PBEsol predicts that a free-standing 2D crystal of ordered W$_{0.5}$Mo$_{0.5}$O$_{3}$ (uniaxial strain ε$_{yy}$ = +1%, y in-plane and ⊥ shortest lattice vector) (remark: doubtful) has a valence band maximum below the vacuum level of 8.64 eV.